{"compound": "H2 adsorbed on bare Ni(111)", "system": "coverage 1.20 per nm², intact", "method": "r²SCAN+rVV10", "remark": "partly dissociated, with a bond stretched by over 18%; at best metastable, as a reacted form is lower in r2SCAN+rVV10", "shortest H-Ni bond length between adsorbate and surface [angstrom]": 1.58, "maximum adsorption-induced H–H bond length change [angstrom]": 0.136}